Simulation summary

With r²SCAN+rVV10, we obtain for the (010) surface of Bi4Te5S (Cm) a surface energy of 0.57 J/m2.
Calculations on CsSr2LaRu4Ir4Si4As4 (P4/mmm) with r²SCAN, for its lowest face yield a surface energy of 0.32 J/m² and a work function of 0.78 eV.